Simulation summary

Compound & Space group & Case & Method & Remark & Result \\
\hline
amorphous InGaZnO4 (cooled at 270 K/ps) & - & O atom (bonded to 1 In, 1 Ga and 1 Zn; 3.41 Å from the defect) at interstitial H (charge -1; as a hydroxyl; nearest metals Zn at 2.4 Å, Zn at 2.5 Å, Ga at 2.5 Å, Zn at 2.9 Å and Zn at 3.1 Å) & r²SCAN & such values missed their lab check; a learned potential made the glass; metals trap two of the electrons, and in HSE06 such forms are almost never as stable as charge +1 & quadrupole coupling C_Q of ¹⁷O 4.52 MHz; field-gradient asymmetry η 0.59 \\
native oxide of Co metal (wurtzite CoO(0001) model, 5.7 bridging OH groups per nm²) & - & reaction [C4H9S]* + Hf(NMe2)4 → NMe2* + [C4H9S]Hf(NMe2)3 (Hf(NMe2)4 = tetrakis(dimethylamido)hafnium) at a full inhibitor layer of butanethiol (bound by BuSH + OH* → C4H9S* + H2O; 5.7 per nm²), less one molecule per cell,, 1.40 nm² cell, gas at 10 Pa & transition-state theory on rev-vdW-DF2//r2SCAN+rVV10 & not checked against measurements; from a constrained structure, not a true saddle; this method nearly closes the oxide's gap; with estimated vibrations & log10 of the rate constant of the reaction from the adsorbed state in s⁻¹ (250 °C) -38.1 \\
bare Ru(0001) & - & trichloro(cyclopentadienyl)hafnium adsorbed on a full inhibitor layer of bis(dimethylamino)dimethylsilane (bound by SiMe2(NMe2)2 → SiC6H17N2* + ½ H2; 1.9 per nm²), less one molecule per cell,, 1.57 nm² cell & rev-vdW-DF2//r2SCAN+rVV10 & not checked against measurements & molecular adsorption energy (negative if bound) -1.99 eV \\
gaseous MoCl5(SMe2) & - & name: pentachloro(dimethyl sulfide)molybdenum & PBE0-D3(BJ)//ωB97X-D3(BJ) & not checked against measurements; a ground state's spin is unsure & adiabatic ionization energy 8.48 eV \\
amorphous In-Ga-Zn oxide (In:Ga:Zn = 3:1:1) & - & O atom (bonded to 4 In; 3.10 Å from the defect) at an O vacancy (charge +2; the missing O was bonded to 3 In and 1 Ga; nearest metals Ga at 2.1 Å, In at 2.5 Å, In at 2.5 Å, In at 2.7 Å and In at 3.3 Å) & r²SCAN & not checked against measurements; a learned potential made the glass; without the cell's charged background, about 0.2 eV higher per unit of positive charge; with the core hole its sign may differ & initial-state O 1s binding-energy shift (relative to its element's mean in the defect-free film) -0.08 eV; initial-state O 1s binding-energy shift (relative to the same atom without the defect) -0.04 eV \\
Ge-doped InGaZnO4 (R3m, 11.1% of In sites substituted, 1.4×10²¹ cm⁻³) & - & crystal with Ga and Zn in separate layers, periodic array of neutral dopants, at the undoped r2SCAN lattice, no spin-orbit coupling & r²SCAN & the same calculation in HSE06 missed its lab check & Fermi level above the valence band edge 2.908 eV; rise of the absorption edge 1.172 eV; optical effective mass of the electrons 0.471 m_e; unscreened plasma energy 2.00 eV \\
Si(111), with one H on each top Si atom & - & etch step (*Si)GeCl3 + HCl(g) → *SiH + GeCl4(g) (HCl breaking the last Ge-Si back bond), 1.15 nm² cell & transition-state theory on rev-vdW-DF2//r2SCAN+rVV10 & r2SCAN+rVV10 missed its lab check on barriers & log10 of the rate of crossing the barrier in s⁻¹ (from the gas at 1 Torr, per free site, 25 °C) -30.7; log10 of the rate of crossing the barrier in s⁻¹ (from the gas at 1 Torr, per free site, 250 °C) -16.2; log10 of the rate of crossing the barrier in s⁻¹ (from the gas at 1 Torr, per free site, 600 °C) -8.4; log10 of the rate constant of crossing the barrier in s⁻¹ (from the adsorbed state, 25 °C) -25.3; log10 of the rate constant of crossing the barrier in s⁻¹ (from the adsorbed state, 250 °C) -9.5 \\
an O vacancy in amorphous In-Ga-Zn oxide (In:Ga:Zn = 4:2:3) & - & mean over O sites bonded to 1 In + 1 Ga + 1 Zn & r²SCAN & a learned potential made the glass; not checked against measurements & energy relative to the average O site (charge +2) 0.12 eV \\
substitutional S on one Si site 0.4 Å below the Si-terminated NbSi2(10-12) surface & - & - & r2SCAN+rVV10 on rescaled rev-vdW-DF2 geometries & the same calculation in rev-vdW-DF2 missed its lab check on pure metals & substitution energy (S taken from gaseous H2S minus H2, Si returned to solid Si) -1.39 eV; segregation energy (from the like site 4.1 Å deep, negative if this site is favored) -1.79 eV \\
amorphous In2O3 & - & O atom (neighbours In at 2.10 Å (which has 5 O), In at 2.10 Å (5 O), In at 2.10 Å (5 O); 3.16 Å from the defect) at an O vacancy (charge +2; the missing O was bonded to 3 In; nearest metals In at 2.1 Å, In at 2.1 Å, In at 2.3 Å, In at 3.5 Å and In at 3.6 Å) & r2SCAN with half a core hole & such values missed their lab check; a learned potential made the glass; includes a lasting rearrangement of the glass & shift of the onset of the O K-edge absorption (relative to the same atom without the defect) 0.10 eV; shift of the centroid of the O K-edge absorption (relative to the same atom without the defect) 0.00 eV \\
a-SiO2 with a surface OH coverage of 4.1 per nm² & - & reaction O-H* + MoCl5 → O-MoCl4* + HCl at a full inhibitor layer of pinacolborane (bound by HBpin + H* → BC6H12O2* + H2; 2.8 per nm²), 1.45 nm² cell, gas at 10 Pa & transition-state theory on optB88-vdW//r2SCAN+rVV10 & not checked against measurements; one patch of a glass that a learned potential made; the reference layer relaxed to a lower form; the slab has a lower form; with estimated vibrations & log10 of the net rate per site in s⁻¹, ignoring competing reactions (250 °C) -16.1; log10 of the net rate per site in s⁻¹, ignoring competing reactions (400 °C) -12.6; log10 of the net rate per site in s⁻¹, ignoring competing reactions (550 °C) -10.4 \\
ordered Hf0.5Zr0.5O2 & P-1 & gallium incorporated on the zirconium sublattice, an ordered alloy & DD-RSH-CAM & - & distance from the Ga atom to its nearest neighbour, O (charge +1) 1.91 Å; displacement of the Ga atom from the lattice site (charge +1) 0.21 Å; distance from the Ga atom to its nearest neighbour, O (charge -1) 1.92 Å; displacement of the Ga atom from the lattice site (charge -1) 0.17 Å; distance from the Ga atom to its nearest neighbour, O (charge -2) 1.92 Å; displacement of the Ga atom from the lattice site (charge -2) 0.30 Å \\
reaction H2* → 2 H* on Al-terminated RuAl(100) precovered with 7.4 Al per nm² & - & 1.07 nm² cell & rev-vdW-DF2 & - & H-H distance in the transition state (breaking bond) 0.96 Å; magnitude of the transition state's imaginary frequency (rigid slab) 681 cm-1; net Bader charge on the adsorbate in the transition state -0.64 e; zero-point correction to the forward barrier -0.06 eV \\
FeSi-type RuSi & - & tin incorporated on the silicon sublattice & DD-RSH-CAM & - & distance from the Sn atom to its nearest neighbour, Ru (charge 0) 2.52 Å; displacement of the Sn atom from the lattice site (charge 0) 0.06 Å; distance from the Sn atom to its nearest neighbour, Ru (charge -1) 2.54 Å; displacement of the Sn atom from the lattice site (charge -1) 0.03 Å \\
amorphous Si3N4, surface groups: 4.3 NH2/nm² + 4.3 NH/nm² & - & reaction Mo(CO)6 → MoC6O6(NH2)* (in which the surface's Si-N bond parts, with what it took from the surface in brackets) at a full inhibitor layer of benzotriazole (bound by benzotriazole + NH2* → C6H4N3* + NH3; 3.4 per nm²), less one molecule per cell,, 1.16 nm² cell, gas at 10 Pa & transition-state theory on ωB97M-V//r2SCAN+rVV10 & not checked against measurements; from a constrained structure, not a true saddle; its edge-sharing tetrahedra may be unusually reactive; one patch of a glass that a learned potential made; the slab has a lower form; with estimated vibrations & log10 of the rate constant of the reaction from the adsorbed state in s⁻¹ (250 °C) -25.8 \\
gas-phase dissociation Ti(C5Me5)(OMe)3 → Ti(C5Me5)(OMe)2 + OCH3 & - & - & r2SCAN-D4//ωB97X-D3(BJ) & not checked against measurements & bond dissociation energy at 0 K 3.73 eV \\
the reaction WCl5(g) → W(s) + 5/2 Cl2(g) & - & - & ωB97M(2) with measured sublimation enthalpies & the same calculation in ωB97M-V missed its lab check & reaction enthalpy at 298 K 5.24 eV \\
the aqueous reaction Br2 + GaCl2(PH2)(H2O) → PH2Br + GaBrCl2(H2O) & - & undissociated molecules at 1 mol/L in pure water, no explicit solvent & DLPNO-CCSD(T)/CBS//B3LYP-D4 plus ωB97M-V/SMD solvation & checked against only a few measurements & Gibbs energy of reaction at 25 °C -185.3 kJ/mol \\
one Ru atom on free-standing pristine monolayer 1T-SnS2 & - & - & RPBE on r2SCAN+rVV10 geometries & the same calculation in r2SCAN+rVV10 missed its lab check; may not be converged & binding energy (at its deepest site, against the free atom, positive if bound) 4.44 eV; energy relative to the free atom (at the transition state for passing through) -2.50 eV \\
(211) surface of body-centered cubic molybdenum with 4.1 chlorine atoms per square nanometer randomly deposited and then annealed & - & mean of 2 samples, 146 Å² surface cell & LAK + Boltzmann transport & the same calculation in r2SCAN missed its lab check; the samples are probably one ordered structure & diffuseness 1 - p of electron scattering (share of drift momentum lost, 0 if specular) 0.652; added resistivity times thickness per surface of a thick film (averaged over current directions) 7.74 μΩ cm nm; added resistivity times thickness per surface of a thick film (current along [1-1-1]) 7.12 μΩ cm nm; added resistivity times thickness per surface of a thick film (current along [01-1]) 8.35 μΩ cm nm \\
CoSi & P213 & free-standing 0.76 nm thick (111) film, 12 atomic layers, unlike faces with the top one Co-terminated and cut 0.71 Å above the next Si layer, 300 K, current along [1-21] & r²SCAN & not checked against measurements; magnetic here, unlike the bulk, perhaps spuriously; functionals differ widely on its moments & ballistic conductance per width (Fermi level shifted by -0.2 eV) 3.07 G₀/nm; ballistic conductance per width (Fermi level shifted by -0.1 eV) 2.50 G₀/nm; ballistic conductance per width (Fermi level shifted by +0.1 eV) 1.54 G₀/nm; ballistic conductance per width (Fermi level shifted by +0.2 eV) 1.88 G₀/nm \\
nitrogen interstitial in an amorphous HfO2 capacitor stack with Pt(111) electrodes & - & 0.9 Å from the electrode's outer plane at interface 1, 9.9×10¹³ per cm² & HSE06 & one site in one model; run without spin; not checked against measurements & formation energy at the electrode's Fermi level (against N2 molecules) 0.54 eV \\
gas-phase dissociation GaF3(OMe2)⁻ (in loosely held pieces) → GaF2(OMe2) + F⁻ & - & - & ωB97M-V//ωB97X-D3(BJ) & not checked against measurements & dissociation energy at 0 K 3.06 eV \\
acid dissociation [FeF3(H2O)3] ⇌ [FeF3(OH)(H2O)2]⁻ + H⁺ in water & - & - & r2SCAN-D4/SMD//B3LYP-D4 with 12 explicit outer waters & the same calculation in ωB97M-V/SMD missed its lab check; the method's mean absolute error on like measurements is 2.6 log units & pKa at 25 °C 3.4 \\
hydrolysis of Si(OSiH3)3–OSiH3 (a cluster mimicking SiO2) at the Si–O bond promoted by H3PO4(aq) & - & 3 further explicit waters, etchant at 1 mol/L, direct path with no adduct & PBE0-D3(BJ)/SMD//B3LYP-D4 & this method missed its lab check & Gibbs energy of the reactant complex relative to the separated reactants (25 °C) 25.9 kJ/mol; Gibbs energy of the transition state relative to the separated reactants (Si-O forms, Si-O breaks and 4 H transfers, 25 °C) 90.5 kJ/mol; Gibbs energy of the product complex relative to the separated reactants (25 °C) 27.2 kJ/mol \\
gaseous Si(OMe)3(O2CH) & - & name: (formato)trimethoxysilane & B2GP-PLYP-D3(BJ)//ωB97X-D3(BJ) & not checked against measurements & vertical ionization energy 10.69 eV; adiabatic ionization energy 9.70 eV \\
clean TiN (100) facet & - & reaction BuCHCH2 → C6H11* + H* (by C-H scission, with the H going to the surface's N; BuCHCH2 = 1-hexene), 1.16 nm² cell & optB88-vdW//r2SCAN+rVV10 & not checked against measurements & reaction energy (from the separated reactants to the adsorbed products) 0.14 eV \\
hydroxylated α-Al2O3(0001) (15.3 bridging OH/nm²) & - & band of the Al-O stretch of OH bonded to two Al and Hf (mixed with the motion of the slab's own bonds; Hf-O stretch of OH bonded to Hf; one mode per cell) at the reacting site after the step O-HfCl3* + H2O → O-HfCl2(OH)* + HCl (earlier: HfCl4 binds at O-H and loses Cl as HCl), 1.4 nm² cell & GGA-PBEsol & not checked against measurements; the product may have lower forms; less sure, as it couples to atoms that were held & infrared intensity (per cell, field normal to the surface) 5.3 km/mol \\
an isolated pair of neutral Nb and Ag atoms & - & lowest electronic state found, relative to the separate atoms & scalar-relativistic LDA & not checked against measurements & interaction energy (2.2 Å apart) -1.510 eV; interaction energy (2.4 Å apart) -2.106 eV \\
gas-phase ion-pair dissociation e⁻ + RhCl3 → RhCl2⁺ + Cl⁻ + e⁻ & - & - & CCSD(T)//ωB97X-D3(BJ) & not checked against measurements; a ground state's spin is unsure & thermochemical threshold energy at 0 K 8.66 eV \\
gaseous BiO & - & name: bismuth monoxide & ωB97M-V//ωB97X-D3(BJ) & - & Bi 6p share of the orbital emptied by vertical ionization 77 %; O 2p share of the orbital emptied by vertical ionization 21 %; root-mean-square radius of the orbital emptied by vertical ionization 1.8 Å \\
tBuOH adsorbed on a free monolayer of MoS2 & - & coverage 0.72 per nm², intact & rev-vdW-DF2//r2SCAN+rVV10 & not checked against measurements & adsorption energy (negative if bound) -0.33 eV \\